- BiCuO2 in C2/c: r²SCAN+U mean atomic volume 18.0 A^3/atom
- monoclinic AlBe8Mg2LiN8 in #12: DFT-HSE06 mean atomic volume 7.2 A^3/atom